orthorhombic Ti2HfN3 (Pnma, orthorhombic) was studied in r²SCAN, where its net magnetization equals 0.00 μ_B/atom.
trigonal Ga2Th2KGe2N2 (P-3m1, trigonal) was studied in r2SCAN+rVV10 (remark: the magnetic order is undecided), where its net magnetization equals 0.06 μ_B/atom.
monoclinic Pt2NiFe3 (C2/m, monoclinic) was studied in r²SCAN, where its net magnetization equals 1.76 μ_B/atom.
CsSc8Si2Te8 (P2/m) was studied in r2SCAN+rVV10, where its net magnetization equals 0.00 μ_B/atom.
tetragonal Th11O12Te10 (I4/mmm, tetragonal) was studied in r2SCAN+rVV10, where its net magnetization equals 0.00 μ_B/atom.
Within r2SCAN+rVV10, InAl4Sb5 (Imm2) is found to have a net magnetization of 0.00 μ_B/atom.
Within r2SCAN+rVV10, rhombohedral In4CdSb4Se (R3m, rhombohedral) is found to have a net magnetization of 0.00 μ_B/atom.
hexagonal InTa36Si17C18 (P-6m2, hexagonal) was studied in r²SCAN, where its net magnetization equals 0.00 μ_B/atom.
Within r2SCAN+rVV10, cubic Ga3ZnNaGeTe4 (P213, cubic) is found to have a net magnetization of 0.00 μ_B/atom.
Within HSE06, trigonal Al2Mg2S5 (P-3m1, trigonal) is found to have a net magnetization of 0.00 μ_B/atom.
FeAl3 (P42/mnm) was studied in r²SCAN, where its net magnetization equals 0.00 μ_B/atom.
orthorhombic VCa2SbO6 (Cmc21, orthorhombic) was studied in r²SCAN, where its net magnetization equals 0.00 μ_B/atom.
Within r²SCAN, NdOsB4 (Pbam) (remark: 4f moments left out) is found to have a net magnetization of 0.00 μ_B/atom.
Within r2SCAN+U, cubic CrNaCs2F6 (Fm-3m, cubic) (remark: the magnetic order is undecided) is found to have a net magnetization of 0.30 μ_B/atom.
Within r²SCAN, Co2Sb3As (P-1) is found to have a net magnetization of 0.00 μ_B/atom.
Within r2SCANh, cubic Cu3Nd3Sb4 (I-43d, cubic) (remark: 4f moments left out) is found to have a net magnetization of 0.00 μ_B/atom.
orthorhombic Al2N3H3 (Cmc21, orthorhombic) was studied in r²SCAN, where its net magnetization equals 0.00 μ_B/atom.
trigonal Al2Ag7 (P-3m1, trigonal) was studied in r²SCAN, where its net magnetization equals 0.00 μ_B/atom.
Within r²SCAN, rhombohedral Pt3Cd2S8 (R-3m, rhombohedral) is found to have a net magnetization of 0.00 μ_B/atom.
Within r2SCAN+rVV10, orthorhombic WTeS (Pnnm, orthorhombic) is found to have a net magnetization of 0.00 μ_B/atom.
Within r2SCAN+rVV10, rhombohedral lithium indium selenide (R-3m, rhombohedral) is found to have a net magnetization of 0.00 μ_B/atom.
Within r²SCAN, triclinic ZrSc2Y2GdO12 (P1, triclinic) (remark: the magnetic order is undecided) is found to have a net magnetization of 0.39 μ_B/atom.
NiIrGa2 (Fm-3m) was studied in r²SCAN, where its net magnetization equals 0.00 μ_B/atom.
orthorhombic Ni4SmP2 (Pnnm, orthorhombic) was studied in LDA (remark: 4f moments left out), where its net magnetization equals 0.00 μ_B/atom.
Within HSE06, rhombohedral Ga3Sc12SbO24 (R3, rhombohedral) is found to have a net magnetization of 0.00 μ_B/atom.
NaSbO2(OH)2 (C2/c) was studied in r2SCAN+rVV10, where its net magnetization equals 0.00 μ_B/atom.
Within r2SCAN+rVV10, Ba3In2As4 (C2/c) is found to have a net magnetization of 0.00 μ_B/atom.
Within r2SCAN+rVV10, AgBeAuO4 (P4/nmm) is found to have a net magnetization of 0.00 μ_B/atom.
trigonal Au8CuAs (P-31m, trigonal) was studied in PBEsol, where its net magnetization equals 0.00 μ_B/atom.
Within r²SCAN, rhombohedral barium magnesium carbonate (R-3m, rhombohedral) is found to have a net magnetization of 0.00 μ_B/atom.
Within r²SCAN, tetragonal CuYH4 (P4/nbm, tetragonal) is found to have a net magnetization of 0.00 μ_B/atom.
Within r²SCAN, tetragonal calcium fluorosilicate (P42/mcm, tetragonal) is found to have a net magnetization of 0.00 μ_B/atom.